Calculated properties

mBEEF predicts that a (001)-oriented surface of monoclinic Hf₂MgS₄ (C2/m) (d_slab = 5.5 Å) has a calculated VBM–CBM gap of 0.00 eV.

HSEsol predicts that a sheet of Bi2SSeI2 (Pm) (1 layer) has a calculated VBM–CBM gap of 2.20 eV.

HSE06 gives monoclinic Mg₂S₄SeTeZn₄ (Cm) a calculated VBM–CBM gap of 2.15 eV.

r2SCAN gives Rb6TeSF2 (Fm-3m) a calculated VBM–CBM gap of 2.63 eV.

r2SCAN gives a (11-20)-oriented surface of rhombohedral ordered Cd₀.₈Zn₀.₂Se (R3m) (d_slab = 8.5 Å) a calculated VBM–CBM gap of 1.87 eV.

HSEsol predicts that a (0001) surface slab of hafnium disilicide (thickness ≈ 11 Å, V substituted for the outermost Hf) has a calculated VBM–CBM gap of 0.00 eV.

HSE06 predicts that tetragonal PoSSeTeZn₄ (I-4) has a calculated VBM–CBM gap of 1.52 eV.

B3LYP predicts that monoclinic Cl₂LuO₂Yb (P2/m) (remark: 4f levels left out) has a calculated VBM–CBM gap of 6.39 eV.

Experimentally, CePd2Si2 (I4/mmm) has a band gap of 0 eV (a metal, no gap). HISS gives CePd2Si2 (I4/mmm) a calculated VBM–CBM gap of 0.00 eV.

HSE06 predicts that a (001)-oriented surface of scheelite-type europium(II) molybdate (d_slab = 5.8 Å) has a calculated VBM–CBM gap of 1.27 eV.

rev-vdW-DF2 predicts that a (110)-oriented surface of cubic IrNiScTi (F-43m) (d_slab = 8.8 Å) has a calculated VBM–CBM gap of 0.00 eV.

Experimentally, bulk CoTi2 (Fd-3m) has a band gap of 0 eV (a metal, no gap). HSE06 gives a (100)-oriented surface of tetragonal CoTi₂ (I4/mcm) (d_slab = 8.7 Å) a calculated VBM–CBM gap of 0.00 eV.

HSE06 gives monoclinic C₄Hf₂MoN₄Ta₂Zr₃ (C2/m) a calculated VBM–CBM gap of 0.00 eV.

HSEsol gives YAu2 (I4/mmm) a calculated VBM–CBM gap of 0.00 eV.

LDA gives monoclinic O₇Sc₂V₂ (C2/m) (remark: doubtful: the gap is so narrow that the bands may be crossed or inverted) a calculated VBM–CBM gap of 0.13 eV.

HSEsol predicts that tetragonal Br₄Cu₂Zn (I-42m) has a calculated VBM–CBM gap of 2.71 eV.